Calculations on LuTiB₄ (#71) with PBEsol yield a ρ_calc of 7.663 g/cm3, an average distance from each atom to its closest neighbor of 2.018 Å, a unit cell dimension a of 3.112 Å, a b-axis lattice constant of 5.394 Å, a c of 6.870 Å and an average bond length from Lu to its 12 closest atoms of 2.490 Å.

Calculations on SnGeSi₂C₄ (#6) with PBEsol yield a ρ_calc of 5.085 g/cm3, an average distance from each atom to its closest neighbor of 1.924 Å, an average bond length from Sn to its 4 closest atoms of 2.097 Å and an average bond length from Ge to its 4 closest atoms of 1.983 Å.

With PBE, we obtain for AlGaN2 (R-3m) a ρ_calc of 5.704 g/cm3, an average distance from each atom to its closest neighbor of 2.071 Å and an average bond length from Al to its 6 closest atoms of 2.055 Å.

With PBE, we obtain for BaSrTiSnO₆ (#47) a ρ_calc of 6.036 g/cm3, an average distance from each atom to its closest neighbor of 2.172 Å, a unit cell dimension a of 4.072 Å, a b-axis lattice constant of 5.729 Å, a c of 5.749 Å and an average bond length from Ba to its 12 closest atoms of 2.888 Å.

Calculations on Cs₂TeSe₄ (#12) with PBEsol yield a ρ_calc of 4.877 g/cm3, an average distance from each atom to its closest neighbor of 2.799 Å, a unit cell dimension a of 11.46 Å, a b-axis lattice constant of 8.848 Å, a c of 5.329 Å and an angle β between the conventional lattice vectors a and c of 116.6 deg.

Calculations on Al₆AsP₂Sb₃ (#157) with PBE yield a ρ_calc of 3.578 g/cm3, an average distance from each atom to its closest neighbor of 2.486 Å, a unit cell dimension a of 7.200 Å, a c of 6.864 Å, an average bond length from As to its 4 closest atoms of 2.547 Å and an average bond length from P to its 4 closest atoms of 2.453 Å.

Calculations on Si₅GeN₈ (#82) with PBEsol yield a ρ_calc of 3.904 g/cm3, an average distance from each atom to its closest neighbor of 1.750 Å, a unit cell dimension a of 6.500 Å, a c of 6.548 Å, an average bond length from Ge to its 4 closest atoms of 1.833 Å and an average bond length from Si to its 4 closest atoms of 1.750 Å.

With rev-vdW-DF2, we obtain for SnGeSb4Te5S3 (Cm) a ρ_calc of 5.703 g/cm3, an average distance from each atom to its closest neighbor of 2.799 Å, a unit cell dimension a of 27.75 Å, a b-axis lattice constant of 4.175 Å, a c of 7.112 Å and an angle β between the conventional lattice vectors a and c of 93.31 deg.

Calculations on Si₄Sn₃Ge (#215) with PBE yield a ρ_calc of 4.255 g/cm3, an average distance from each atom to its closest neighbor of 2.530 Å, a unit cell dimension a of 5.955 Å, an average bond length from Ge to its 4 closest atoms of 2.480 Å and an average bond length from Sn to its 4 closest atoms of 2.613 Å.

With PBE+D3(BJ), we obtain for BiSbO₂Br₂ (#74) a ρ_calc of 7.083 g/cm3, an average distance from each atom to its closest neighbor of 2.535 Å, a unit cell dimension a of 5.458 Å, a b-axis lattice constant of 5.479 Å, a c of 16.39 Å and an average bond length from Bi to its 4 closest atoms of 2.398 Å.

Calculations on NaLiTa₂O₆ (#146) with r2SCAN yield a ρ_calc of 6.753 g/cm3, an average distance from each atom to its closest neighbor of 1.978 Å, a unit cell dimension a of 5.284 Å, a c of 14.88 Å, an average bond length from Li to its 6 closest atoms of 2.261 Å and an average bond length from Na to its 6 closest atoms of 2.360 Å.

With r2SCAN, we obtain for TiV₂W₃N₆ (#44) a ρ_calc of 11.37 g/cm3, an average distance from each atom to its closest neighbor of 2.122 Å, a unit cell dimension a of 5.514 Å, a b-axis lattice constant of 8.498 Å, a c of 4.896 Å and an average bond length from V to its 6 closest atoms of 2.134 Å.

With PBEsol, we obtain for AgW (#221) a ρ_calc of 15.12 g/cm3, an average distance from each atom to its closest neighbor of 2.751 Å, an average bond length from W to its 8 closest atoms of 2.751 Å and an average bond length from Ag to its 8 closest atoms of 2.751 Å.

With PBE+D3(BJ), we obtain for Pb₃Si₂GeCl₁₈ (#155) a ρ_calc of 3.219 g/cm3, an average distance from each atom to its closest neighbor of 2.345 Å, a unit cell dimension a of 11.77 Å, a c of 17.90 Å, an average bond length from Ge to its 6 closest atoms of 2.332 Å and an average bond length from Si to its 6 closest atoms of 2.236 Å.

Experimentally, HfTiO4 (Pbcn) has a density of 7.21 g/cm³. With PBE, we obtain for HfTiO₄ (#31) a ρ_calc of 6.882 g/cm3, an average distance from each atom to its closest neighbor of 2.003 Å, a unit cell dimension a of 3.118 Å, a b-axis lattice constant of 9.486 Å, a c of 4.737 Å and an average bond length from Hf to its 6 closest atoms of 2.080 Å.

With r2SCAN, we obtain for HfZrCo₂Ni₂Si₄ (#12) a ρ_calc of 7.714 g/cm3, an average distance from each atom to its closest neighbor of 2.358 Å, a unit cell dimension a of 10.36 Å, a b-axis lattice constant of 3.714 Å, a c of 7.405 Å and an angle β between the conventional lattice vectors a and c of 111.0 deg.

With PBE, we obtain for In4SiGe3O14 (R-3m) a ρ_calc of 6.575 g/cm3, an average distance from each atom to its closest neighbor of 1.938 Å, a unit cell dimension a of 6.956 Å, a c of 16.80 Å, an average bond length from Ge to its 6 closest atoms of 1.915 Å and an average bond length from Si to its 6 closest atoms of 1.813 Å.

With PBEsol, we obtain for Hf2TiSiO8 (Imm2) a ρ_calc of 7.221 g/cm3, an average distance from each atom to its closest neighbor of 1.878 Å, a unit cell dimension a of 6.483 Å, a b-axis lattice constant of 6.570 Å, a c of 6.056 Å and an average bond length from Si to its 6 closest atoms of 1.837 Å.

Calculations on Cd₃HgS₄ (#8) with PBEsol yield a ρ_calc of 5.531 g/cm3, an average distance from each atom to its closest neighbor of 2.528 Å, a unit cell dimension a of 15.27 Å, a b-axis lattice constant of 4.142 Å, a c of 7.162 Å and an angle β between the conventional lattice vectors a and c of 118.0 deg.

Calculations on In₄AsN₃ (#215) with PBE yield a ρ_calc of 6.303 g/cm3, an average distance from each atom to its closest neighbor of 2.283 Å, a unit cell dimension a of 5.335 Å, an average bond length from As to its 4 closest atoms of 2.520 Å and an average bond length from N to its 4 closest atoms of 2.249 Å.

Calculations on Ag₃NO₄ (#218) with PBE yield a ρ_calc of 6.394 g/cm3, an average distance from each atom to its closest neighbor of 1.776 Å, a unit cell dimension a of 5.931 Å and an average bond length from N to its 4 closest atoms of 1.402 Å.

Calculations on HfZr₇C₃N₅ (#8) with r2SCAN yield a ρ_calc of 7.743 g/cm3, an average distance from each atom to its closest neighbor of 2.287 Å, a unit cell dimension a of 11.33 Å, a b-axis lattice constant of 6.545 Å, a c of 5.662 Å and an angle β between the conventional lattice vectors a and c of 109.5 deg.

With PBEsol, we obtain for Li4Sn3GeN4O4 (P1) a ρ_calc of 4.810 g/cm3, an average distance from each atom to its closest neighbor of 1.908 Å, a unit cell dimension a of 5.251 Å, a b-axis lattice constant of 5.680 Å, a c of 6.674 Å and an average bond length from Sn to its 4 closest atoms of 2.039 Å.

With PBE, we obtain for Zn₅CdS₆ (#157) a ρ_calc of 4.146 g/cm3, an average distance from each atom to its closest neighbor of 2.371 Å, a unit cell dimension a of 6.761 Å, a c of 6.391 Å, an average bond length from Cd to its 4 closest atoms of 2.547 Å and an average bond length from Zn to its 4 closest atoms of 2.364 Å.

Calculations on CoNiCuPd (Pmm2) with PBE yield a ρ_calc of 9.649 g/cm3, an average distance from each atom to its closest neighbor of 2.510 Å, a unit cell dimension a of 2.641 Å, a b-axis lattice constant of 3.538 Å, a c of 10.59 Å and an average bond length from Cu to its 12 closest atoms of 2.603 Å.

With r2SCAN, we obtain for Sn₃Si₂Ge₁₁ (#6) a ρ_calc of 5.102 g/cm3, an average distance from each atom to its closest neighbor of 2.470 Å, a unit cell dimension a of 7.113 Å, a b-axis lattice constant of 4.108 Å, a c of 13.49 Å and an angle β between the conventional lattice vectors a and c of 90.02 deg.

Calculations on In₃GaO₆ (#146) with PBE yield a ρ_calc of 6.827 g/cm3, an average distance from each atom to its closest neighbor of 2.077 Å, a unit cell dimension a of 5.455 Å, a c of 14.45 Å, an average bond length from In to its 6 closest atoms of 2.219 Å and an average bond length from Ga to its 6 closest atoms of 2.057 Å.

Calculations on NaLaHfZrO₆ (#8) with r2SCAN yield a ρ_calc of 6.574 g/cm3, an average distance from each atom to its closest neighbor of 2.135 Å, a unit cell dimension a of 9.876 Å, a b-axis lattice constant of 5.776 Å, a c of 5.728 Å and an angle β between the conventional lattice vectors a and c of 125.3 deg.

With PBEsol, we obtain for W₂CrMoO₁₂ (#75) a ρ_calc of 5.644 g/cm3, an average distance from each atom to its closest neighbor of 1.773 Å, a unit cell dimension a of 5.113 Å, a c of 7.966 Å, an average bond length from Mo to its 5 closest atoms of 1.848 Å and an average bond length from Cr to its 5 closest atoms of 1.756 Å.

With r2SCAN, we obtain for GePb3C3Sn (Pmm2) a ρ_calc of 8.503 g/cm3, an average distance from each atom to its closest neighbor of 2.330 Å, a unit cell dimension a of 3.788 Å, a b-axis lattice constant of 7.928 Å, a c of 5.521 Å and an average bond length from Pb to its 2 closest atoms of 2.349 Å.

With PBE, we obtain for YInAlN₃ (#8) a ρ_calc of 5.153 g/cm3, an average distance from each atom to its closest neighbor of 2.030 Å, a unit cell dimension a of 6.048 Å, a b-axis lattice constant of 10.51 Å, a c of 5.531 Å and an angle β between the conventional lattice vectors a and c of 90.16 deg.

Calculations on AlIn3Ga2As6 (P1) with PBEsol yield a ρ_calc of 5.245 g/cm3, an average distance from each atom to its closest neighbor of 2.496 Å, a unit cell dimension a of 7.191 Å, a b-axis lattice constant of 7.195 Å, a c of 7.196 Å and an average bond length from In to its 4 closest atoms of 2.622 Å.